compound & symmetry & theory & remark & formation energy [eV atom⁻¹] \\
\hline
ordered Hf0.25Zr0.5Ti0.25O2 & Pmm2, orthorhombic & r²SCAN & doubtful: it includes the strain energy of another functional's geometry & -3.62 \\
InAl5P6 & P3m1, trigonal & GGA-PBEsol & - & -0.50 \\
CsCuO & Cmcm, orthorhombic & MACE-MPA-0 (machine-learned potential) & - & -1.06 \\
TaWCo6 & P4/mmm, tetragonal & GGA-PBEsol & - & -0.20 \\